Simulation summary

With r2SCAN, we obtain for monoclinic Al3Ti5N8 [C2/m] a mean distance from the Ti site to its 6 nearest neighbours of 2.125 Å. Calculations on an atomically thin sheet of Cr2F3Cl3 (+2.4% uniaxial strain in its plane, at right angles to a shortest lattice vector) with PBEsol (remark: doubtful) yield an electron affinity of 4.83 eV. With HSE06, we obtain for an atomically thin sheet of BiScSb2Te6 a theoretical band gap of 1.29 eV. With PBEsol, we obtain for tetragonal AuNaSe [P4/nmm] a formation energy of -0.43 eV/atom. Calculations on rhombohedral BiNaSe2 [R-3m] with PBE0@PBE yield a theoretical smallest direct gap of 2.423 eV. With PBE, we obtain for an atomically thin sheet of PtSnZr2Se8 an ionization energy of 5.39 eV. Calculations on Al2InGaSe6 [P-3m1] with PET-MAD-S 1.6 (machine-learned potential) yield a shear modulus (Hill average) of 16.65 GPa, a Young's modulus (Hill average) of 43.20 GPa, an elastic constant C11 of 79.21 GPa, an elastic constant C12 of 38.54 GPa, an elastic constant C13 of 19.04 GPa and an elastic constant C33 of 38.75 GPa. With PBEsol, we obtain for cubic SnAuLi2 [F-43m] (+2.4% biaxial strain in the (111) plane) a density of states within about 0.2 eV of the Fermi level of 0.259 states/eV per atom, a mean Fermi velocity of 10.23 10⁵ m/s, an energy relative to the unstrained cell of 8.446 meV/atom and a mean in-plane stress, positive in tension of 3.448 GPa.